First-principles data

| crystal | symmetry | method | result | experimental value |
|---|---|---|---|---|
| palladium dichloride (PdCl2) | Im-3m | GGA-PBE | formation energy -0.54 eV per atom | PdCl2 (phase not stated): formation enthalpy = -39 kcal/mol, or -0.564 eV/atom |
| BaCuNbSe4 | C2 | HSE | calculated band gap 2.24 eV | - |
| CaBe2N2 | I4/mcm | r²SCAN | density 2.73 g/cm³; energy above competing phases -92 meV/atom; cohesive energy 5.13 eV/atom | - |
| BaReO3 | Pm-3m | r²SCAN | formation energy -2.32 eV per atom | - |